With optB88-vdW//rev-vdW-DF2, we obtain for SiH2Cl2/TaSi2(10-12) (Si-terminated) (remark: the same calculation in rev-vdW-DF2 missed its lab check on binding energies; some starts fell apart, so it may be short-lived) a harmonic free energy of adsorption at 10 Pa (200 °C) of 0.52 eV, a harmonic free energy of adsorption at 10 Pa (300 °C) of 0.78 eV and a harmonic free energy of adsorption at 10 Pa (400 °C) of 1.03 eV.

With rev-vdW-DF2, we obtain for SiI4 adsorbed on Ni-terminated δ-Ni2Si(100) (axes b < a < c) (remark: this method missed its lab check on binding energies; some starts fell apart, so it may be short-lived) a harmonic free energy of adsorption at 10 Pa (200 °C) of -0.66 eV, a harmonic free energy of adsorption at 10 Pa (300 °C) of -0.39 eV and a harmonic free energy of adsorption at 10 Pa (400 °C) of -0.13 eV.

With optB88-vdW//rev-vdW-DF2, we obtain for CH3CHCH2 adsorbed on Al/Co-terminated CoAl(110) (remark: the same calculation in rev-vdW-DF2 missed its lab check on binding energies) a harmonic free energy of adsorption at 10 Pa (200 °C) of 0.06 eV, a harmonic free energy of adsorption at 10 Pa (300 °C) of 0.34 eV and a harmonic free energy of adsorption at 10 Pa (400 °C) of 0.61 eV.

With rev-vdW-DF2, we obtain for SiI2/Mo3Si(110) (Si-terminated) (remark: this method missed its lab check on binding energies; some starts fell apart, so it may be short-lived) a harmonic free energy of adsorption at 10 Pa (200 °C) of -1.63 eV, a harmonic free energy of adsorption at 10 Pa (300 °C) of -1.36 eV and a harmonic free energy of adsorption at 10 Pa (400 °C) of -1.10 eV.

Calculations on SiBr2I2 adsorbed on the Si-terminated (10-11) surface of hexagonal MoSi2 with optB88-vdW//rev-vdW-DF2 (remark: the same calculation in rev-vdW-DF2 missed its lab check on binding energies) yield a harmonic free energy of adsorption at 10 Pa (200 °C) of 0.57 eV, a harmonic free energy of adsorption at 10 Pa (300 °C) of 0.85 eV and a harmonic free energy of adsorption at 10 Pa (400 °C) of 1.12 eV.

Calculations on the AlH3 adsorbate on Co(0001) with optB88-vdW//rev-vdW-DF2 (remark: the same calculation in rev-vdW-DF2 missed its lab check on binding energies; some starts fell apart, so it may be short-lived) yield a harmonic free energy of adsorption at 10 Pa (200 °C) of -1.07 eV, a harmonic free energy of adsorption at 10 Pa (300 °C) of -0.82 eV and a harmonic free energy of adsorption at 10 Pa (400 °C) of -0.58 eV.

Calculations on Al(Me-amd)(CH3)2 adsorbed on Ru(10-15) (Me-amd: N,N'-dimethylacetamidinate) with optB88-vdW//rev-vdW-DF2 (remark: the same calculation in rev-vdW-DF2 missed its lab check on binding energies; some starts fell apart, so it may be short-lived) yield a harmonic free energy of adsorption at 10 Pa (200 °C) of -1.27 eV, a harmonic free energy of adsorption at 10 Pa (300 °C) of -0.92 eV and a harmonic free energy of adsorption at 10 Pa (400 °C) of -0.57 eV.

With r2SCAN+rVV10//rev-vdW-DF2, we obtain for HCHO adsorbed on Al/Ir-terminated IrAl(110) (remark: the same calculation in rev-vdW-DF2 missed its lab check on binding energies) a harmonic free energy of adsorption at 10 Pa (200 °C) of -0.23 eV, a harmonic free energy of adsorption at 10 Pa (300 °C) of 0.03 eV and a harmonic free energy of adsorption at 10 Pa (400 °C) of 0.30 eV.

With optB88-vdW//rev-vdW-DF2, we obtain for HCl on the Ni/Si-terminated NiSi(010) surface (b < a < c setting) (remark: the same calculation in rev-vdW-DF2 missed its lab check on binding energies) a harmonic free energy of adsorption at 10 Pa (200 °C) of 0.69 eV, a harmonic free energy of adsorption at 10 Pa (300 °C) of 0.88 eV and a harmonic free energy of adsorption at 10 Pa (400 °C) of 1.07 eV.

Calculations on the IrF6 adsorbate on Ir(111) with RPBE//rev-vdW-DF2 (remark: the same calculation in rev-vdW-DF2 missed its lab check on binding energies) yield a harmonic free energy of adsorption at 10 Pa (200 °C) of 0.01 eV, a harmonic free energy of adsorption at 10 Pa (300 °C) of 0.25 eV and a harmonic free energy of adsorption at 10 Pa (400 °C) of 0.49 eV.

Calculations on CpH adsorbed on Mo/N-terminated β-Mo2N(001) with optB88-vdW//rev-vdW-DF2 (remark: the same calculation in rev-vdW-DF2 missed its lab check on binding energies) yield a harmonic free energy of adsorption at 10 Pa (200 °C) of -1.23 eV, a harmonic free energy of adsorption at 10 Pa (300 °C) of -0.94 eV and a harmonic free energy of adsorption at 10 Pa (400 °C) of -0.65 eV.

With RPBE//rev-vdW-DF2, we obtain for Al(C2H5)I2(ads) on Al3Sc(111) with Al/Sc termination (remark: the same calculation in rev-vdW-DF2 missed its lab check on binding energies; some starts fell apart, so it may be short-lived) a harmonic free energy of adsorption at 10 Pa (200 °C) of 0.30 eV, a harmonic free energy of adsorption at 10 Pa (300 °C) of 0.58 eV and a harmonic free energy of adsorption at 10 Pa (400 °C) of 0.86 eV.

Calculations on SiF3N(CH3)2(ads) on IrSi(011) (b < a < c setting) with outermost Si layer with r2SCAN+rVV10//rev-vdW-DF2 (remark: the same calculation in rev-vdW-DF2 missed its lab check on binding energies) yield a harmonic free energy of adsorption at 10 Pa (200 °C) of 0.16 eV, a harmonic free energy of adsorption at 10 Pa (300 °C) of 0.45 eV and a harmonic free energy of adsorption at 10 Pa (400 °C) of 0.73 eV.

With optB88-vdW//rev-vdW-DF2, we obtain for the CH3CCC(CH3)O adsorbate on Mo(110) (remark: the same calculation in rev-vdW-DF2 missed its lab check on binding energies) a harmonic free energy of adsorption at 10 Pa (200 °C) of -3.27 eV, a harmonic free energy of adsorption at 10 Pa (300 °C) of -2.94 eV and a harmonic free energy of adsorption at 10 Pa (400 °C) of -2.62 eV.

Calculations on cyclo-CH2CH2CH2CH2CH2 adsorbed on the N/Ti-terminated TiN(100) surface with r2SCAN+rVV10//rev-vdW-DF2 (remark: the same calculation in rev-vdW-DF2 missed its lab check on binding energies) yield a harmonic free energy of adsorption at 10 Pa (200 °C) of 0.61 eV, a harmonic free energy of adsorption at 10 Pa (300 °C) of 0.84 eV and a harmonic free energy of adsorption at 10 Pa (400 °C) of 1.07 eV.

With rev-vdW-DF2, we obtain for SiHI3(ads) on CoSi(100) with Co/Si termination (remark: this method missed its lab check on binding energies; an adsorbate has partly split; some starts fell apart, so it may be short-lived) a harmonic free energy of adsorption at 10 Pa (200 °C) of -1.48 eV, a harmonic free energy of adsorption at 10 Pa (300 °C) of -1.21 eV and a harmonic free energy of adsorption at 10 Pa (400 °C) of -0.94 eV.